Formula  Space group  Case  Method  Remark  Result
amorphous InGaZnO4 of low density (4.75 g/cm³)  -  O atom (neighbours Ga at 1.84 Å (which has 4 O), Zn at 1.88 Å (3 O), Ga at 1.98 Å (3 O); 3.1 Å from the defect) at an O vacancy (charge 0; the missing O was bonded to 1 Ga and 2 Zn; nearest metals Ga at 1.5 Å, Zn at 1.7 Å, Zn at 2.8 Å, In at 3.1 Å and Ga at 3.6 Å), 1 eV broadening, energy scale calibrated to ZnO's measured peak  LAK with a full core hole on r2SCAN geometries  not checked against measurements; a learned potential made the glass  X-ray absorption cross-section σ at O K-edge peak 1 of 3 1.16 Mb; cross section at the 2nd of 3 maxima in the O K-edge NEXAFS 0.89 Mb; absolute height of the 3rd of 3 oxygen K-edge absorption peaks 0.54 Mb
Si2N2O  Cmc21  Sn on Si's site, charge -1, spin 1/2, about C1 symmetry, nucleus: Sn with 1 O at 2.02 Å and 3 N at 2.05 to 2.11 Å, part of the defect and with the most spin  PBEsol on HSE06 geometries  this charge is never the stable one; the isotropic part lacks core polarization  a_iso(¹¹⁹Sn) -12707 MHz; axial hyperfine parameter b(¹¹⁹Sn) in A∥ = a + 2b -149 MHz
Si(110), with one H on each top Si atom versus amorphous SiO2 with 4.1 OH per nm²  -  initial uptake of SiH4 with no inhibitor, precursor gas at 10 Pa  transition-state theory on optB88-vdW//r2SCAN+rVV10 (no better than guessing on published processes)  r2SCAN+rVV10 missed its lab check on sticking probabilities; first steps on ideal surfaces, not a film's selectivity; one patch of a glass that a learned potential made; the slab has a lower form; this approach missed its lab check on selectivity; uptake on H-terminated Si(110) may be too low  log10 of the uptake rate on H-terminated Si(110) over that on SiO2 (400 °C) -8.7; log10 of the uptake rate on H-terminated Si(110) over that on SiO2 (500 °C) -7.3; log10 of the uptake rate on H-terminated Si(110) over that on SiO2 (600 °C) -6.3
parallel-plate capacitor of wurtzite-type Al0.67Sc0.33N(0001) with both Al(001) plates grounded  -  8 cation planes thick, ordered alloy with zigzag chains of the rarer cation, fcc Al strained to fit the film, abrupt single-domain model, at the interface that the polarization points toward  r2SCAN+rVV10  not checked against measurements; an electrode reconstructed  number of film–electrode Al–Al contacts per unit area 4.8 per nm²; smallest d(Al–Al) between film and electrode 2.76 Å; Al–Al distance averaged over contacts spanning the film–electrode interface 2.81 Å; areal density of contacts between scandium in the film and aluminum in the electrode 8.4 per nm²; minimum distance between Sc in the film and Al in the electrode 2.93 Å; mean interfacial bond length between film Sc and electrode Al 3.18 Å
gaseous ZrCl4(AsH3)  -  name: (arsine)tetrachlorozirconium  ωB97M-V//ωB97X-D3(BJ)  not checked against measurements  ionization energy without geometry relaxation 10.43 eV; adiabatic ionization energy (AIE) 9.55 eV; vertical first electron affinity 1.16 eV; adiabatic electron affinity (EA_a) 1.64 eV; VDE of the anion 2.04 eV
the reaction HCOOH* → COOH* + H* on Mo(110) precovered with 10.7 F per nm²  -  1.12 nm² cell  harmonic transition-state theory on rev-vdW-DF2  this method missed its lab check on clean surfaces' barriers; the layer has a lower arrangement that the search missed; the barrier may be too high, as the path starts above the reactants' lowest state; the layer rearranges into a higher form than its reference, and a lower one may exist; any barrier to entering the layer is left out  log10 of the probability of reaction per impinging gas molecule at 300 °C, provided the layer does not block it 0.0
gaseous TaCl4(OiPr)⁻  -  doublet, anion of: tetrachloro(isopropoxo)tantalum  ωB97X-D3(BJ)  -  Hirshfeld charge on Ta 0.48 e; lowest Cl Hirshfeld atomic charge -0.36 e; most positive Hirshfeld charge on a single Cl atom -0.29 e; net charge on the O-i-Pr group from Hirshfeld population analysis -0.20 e; Hirshfeld spin density on Ta 0.78; lowest spin population on an individual chlorine atom from Hirshfeld analysis 0.05
a 4-layer stack of WS2 in AbA BcB CbC AcA stacking  -  sites lettered from the bottom, anions in capitals  HSE06 on r2SCAN+rVV10 geometries  not checked against measurements  calculated band gap 1.7 eV
rhombohedral BaTiO3  -  substitutional Fe on the Ba site  DD-RSH-CAM  less sure for a partly filled d or f shell; the carriers may be the host's own; a charge may not be stable; this method missed its lab check  ε(0/2−) − Ev 3.86 eV; Ec − ε(0/2−) 1.44 eV
bare Ir(111) surface  -  intact adsorbed EtSH, θ = 0.98 nm⁻²  r2SCAN on r2SCAN+rVV10 geometries  -  work function (WF) of the surface with the adsorbed species 4.44 eV
OSG (SiCOH) with a Si-CH2-Si to Si-O-Si ratio of 1:3 (Si32C16O48H32 cell)  -  reaction Si-O + HCl → Si-Cl + H-O of one molecule with one Si-O bond, attack at the Si of one SiO2C2 unit, 1.63 Å bond picked for low saddle-point energy, leaving O shared by 2 Si with a bridging angle of 134°  r2SCAN+rVV10  the glass is a bond-switching model  ZPE correction to the energy of the reactant complex (relative to the isolated molecule and pristine glass) 0.05 eV
amorphous In-Ga-Zn oxide (In:Ga:Zn = 3:2:1)  -  O atom (bonded to 2 In, 1 Ga and 1 Zn at 1.87 to 2.22 Å), defect-free, quenched sample 2  r2SCAN with semicore states  such values missed their lab check; a learned potential made the glass  ¹⁷O quadrupolar coupling constant C_Q -1.34 MHz
gaseous Ga(GeH3)Cl2⁻  -  doublet, anion of: dichloro(germyl)gallium  ωB97X-D3(BJ)  -  ZPVE 0.674 eV; min. harmonic vib. freq. 63 cm^-1; highest harmonic frequency ω_max 2076 cm^-1
gas-phase dissociative electron attachment e⁻ + SiMe2(SiMe3) → SiMe(SiMe3)⁻ + CH3  -  -  r2SCAN-D4//ωB97X-D3(BJ)  not checked against measurements  thermochemical threshold Eth(0 K) 1.68 eV
the gas-phase dissociation CoO → Co + O  -  -  ωB97M-V//ωB97X-D3(BJ)  not checked against measurements; unsure, as CCSD(T) disagrees  dissociation energy at 0 K 4.06 eV
amorphous SiO2 with 4.1 OH/nm²  -  reaction O-H* + Ru(tmm)(CO)3 → O-Ru(CO)3(tmm·H)* (Ru(tmm)(CO)3 = tricarbonyl(trimethylenemethane)ruthenium) at a full inhibitor layer of CF3COOH (bound by CF3COOH + OH* → C2O2F3* + H2O; 3.4 per nm²), less one molecule per cell,, 1.45 nm² surface unit cell, gas-phase pressure of 10 Pa  transition-state theory on ωB97M-V//r2SCAN+rVV10  not checked against measurements; from a constrained structure, not a true saddle; one patch of a glass that a learned potential made; the slab has a lower form; with estimated vibrations  activation energy of the reaction from the adsorbed state, from the local Arrhenius slope at 250 °C 1.29 eV; log10 of the forward rate constant from the adsorbed state (s⁻¹) at 250 °C -0.5; base-10 logarithm of the reverse rate coefficient in s⁻¹ at 250 °C 2.9; log10 of forward reaction events per site per second at 250 °C, disregarding the reverse reaction -8.5
aqueous cleavage of the Al-O bond of [C2H8AlO8]⁺ (SMILES O=C1[O][Al+:1](<-[OH2])(<-[OH2])(<-[OH2])(<-[OH2:2])[O]C1=O, between its mapped atoms) by water  -  +3 explicit H2O, pure H2O, H2O exchange  ωB97M-V/SMD//B3LYP-D4  this method missed its lab check; the change with temperature is unreliable; ωB97M-V's barriers on metals are below measured ones  activation free energy at 80 °C (largest rise from the reactants or any earlier minimum) 37.2 kJ mol⁻¹; log10 of the Eyring rate constant per bond (s⁻¹) in pure water at 80 °C 7.4; activation free energy at 160 °C (largest rise from the reactants or any earlier minimum) 44.7 kJ mol⁻¹; log10 of the Eyring rate constant per bond (s⁻¹) in pure water at 160 °C 7.6
diamond-cubic Ge  Fd-3m  vanadium (V, which isn't a vacancy) on Ge's site, in the growth that favours it most, with chemical potentials relative to the elements of -0.68 eV for V and 0 eV for Ge  r2SCAN with HSE06 band edges  an unsure finite-size correction; not checked against measurements  E_f(q = -1, EF = E_VBM) 2.54 eV; E_f(q = -2, EF = E_VBM) 3.63 eV; energy of defect formation with the Fermi level at the gap centre 2.16 eV
amorphous In-Ga-Zn oxide (In:Ga:Zn = 1:2:1)  -  O atom (bonded to 1 In and 2 Ga; 3.51 Å from the defect) at an O vacancy holding one H (charge +1; as H on metal; the missing O was bonded to 1 In, 1 Ga and 1 Zn; nearest metals Ga at 1.7 Å, Zn at 1.9 Å, In at 2.9 Å, Zn at 3.5 Å and Ga at 3.5 Å)  DFT (r2SCAN)  such values missed their lab check; a learned potential made the glass; includes a lasting rearrangement of the glass  ¹⁷O quadrupolar coupling constant C_Q 5.73 MHz; asymmetry parameter of the nuclear quadrupole interaction 0.61
La-doped, O-deficient tetragonal ZrO2 (P42/nmc) with La on 12.5% of cation sites and compensating vacancies on 3.12% of O sites  -  epitaxially strained to the (001) plane of the polar phase at +2% biaxial strain, in its own lowest-energy orientation, single Zr28La4O62 SQS  r2SCAN+rVV10  the tetragonal cell is distorted, and is tetragonal only on average  mean La charge state from Bader partitioning, positive for electron loss 2.16 e; mean Zr charge state from Bader partitioning, positive for electron loss 2.68 e; mean O charge state from Bader partitioning, positive for electron loss -1.35 e
a 5-atom Ni cluster on bare monoclinic HfO2(-111)  -  lowest form found, unreacted with the surface  rev-vdW-DF2  the same calculation in r2SCAN+rVV10 missed its lab check; the program warned about an electronic state  binding energy per atom relative to free atoms (positive = bound) 3.44 eV
polar o-HfO2 with 3.12% of the cations replaced by Ba and 1.56% of the O sites left vacant as compensation  -  epitaxially strained to the (111) plane of the polar phase at -2% biaxial strain, in its own lowest-energy orientation, single Hf31BaO63 SQS  HSE06 on r2SCAN+rVV10 geometries  not checked against measurements  highest occupied electronic level measured from that of the polar Pca2_1 film, with energies lined up at the anions 0.00 eV; CBO with respect to the polar Pca21 film, aligned at the anions 0.00 eV
(La, Ta)-codoped t-HfO2 (P42/nmc) with dopants on 6.25% and 6.25% of cation sites, respectively  -  epitaxially strained to the (001) plane of the polar phase at 0% biaxial strain, in its own lowest-energy orientation, single Hf28La2Ta2O64 SQS  r2SCAN+rVV10  the tetragonal cell is distorted, and is tetragonal only on average  effective coordination number of oxygen 3.1; average bond distance of O to its bonded neighbors 2.122 Å
pristine Ru(0001)  -  reaction RuO4 → RuO3* + O* at a full inhibitor layer of butanal (bound by butanal → C4H7O* + ½ H2; 3.8 per nm²), 1.57 nm² surface unit cell, gas-phase pressure of 10 Pa  transition-state theory on r2SCAN+rVV10  not checked against measurements; from a constrained structure, not a true saddle; the inhibitors move aside, over an unknown barrier; the rate leaves out the wait in a deeper state, so may be far too fast; the top may be a constrained point on the way into the layer; with estimated vibrations  base-10 logarithm of the reverse rate coefficient in s⁻¹ at 250 °C -16.9; log10 of the fraction of impinging molecules that react at 250 °C 0.0